1. wurtzite AlN, Al-site vanadium, charge +1, spin 1/2, about Cs symmetry, nucleus: V with 4 N at 1.87 to 1.91 Å, part of the defect and with the most spin: DD-PBE0 on HSE06 geometries (remark: not checked against measurements; sensitive to the k-mesh) ⁵¹V nuclear quadrupole coupling constant (NQCC) -8.48 MHz
2. rutile (TiO₂), Ti-site vanadium, charge -1, spin 1, about D2h symmetry, nucleus: V with 6 O at 2.00 to 2.01 Å, part of the defect and with the most spin: PBEsol on HSE06 geometries (remark: not checked against measurements) ⁵¹V nuclear quadrupole coupling constant (NQCC) 6.01 MHz
3. sinoite (Si₂N₂O), Si-site vanadium, charge -2, spin 3/2, about C1 symmetry, nucleus: V with 1 O at 1.92 Å and 3 N at 2.04 to 2.05 Å, part of the defect and with the most spin: DD-PBE0 on HSE06 geometries (remark: not checked against measurements) ⁵¹V nuclear quadrupole coupling constant (NQCC) 7.99 MHz
4. 4H-SiC (P6₃mc), pair made of C-site Cl and Si-site vanadium, 4H polytype, charge +2, spin 1, on the quasi-cubic site of C and the quasi-cubic site of Si, about C3v symmetry, nucleus: V with 4 C at 1.98 to 2.41 Å and 1 Cl at 2.35 Å, part of the defect and with the most spin: r²SCAN on HSE06 geometries (remark: not checked against measurements) ⁵¹V nuclear quadrupole coupling constant (NQCC) -4.85 MHz